DFT-PBE predicts that a nitrogen-for-oxygen substitution in cuprite (Cu2O) (1 in 8) (remark: doubtful: it includes the strain energy of another functional's geometry) has a substitution energy E_sub of 2.48 eV.
DFT-PBE predicts that BaSeS (010) in Cc, monoclinic (9.8 Å film) has a ⟨d_NN⟩ of 2.551 Å, a z_max − z_min of the slab's atomic positions of 7.948 Å and a minimum interatomic distance of 2.254 Å.
DFT (LDA) gives fcc Cu a DOS within ~0.4 eV of E_F of 0.281 states/eV per atom.
PET-MAD-S 1.6 (machine-learned potential) predicts that chalcopyrite CuBS2 has an enthalpy of formation of -0.48 eV/atom.